First-principles data

With HSE06+D3, of the electrons alone, at long wavelengths, we obtain for Bi3In5Se12 (No. 230) a birefringence δ of 0.000 and an index of refraction of 3.257.